{"formula": "Mo4Se5STe2", "case": "sheet", "xc": "RPBE", "remark": "doubtful: it includes the strain energy of another functional's geometry", "mixing energy relative to isostructural Mo₂S₃Te and Mo₂Se₃Te sheets [meV per atom]": 1.312}
{"formula": "Mo₂Se₂STe", "case": "ultrathin sheet", "xc": "Stillinger-Weber (force field)", "mixing energy relative to isostructural Mo₂S₃Te and Mo₂Se₃Te sheets [meV per atom]": 3.082}